GW (G0W0 from PBEsol) predicts that Al4TeSe2S (space group P3m1) (on the lattice of Ga4TeSe2S) has a theoretical bandgap energy of 1.55 eV.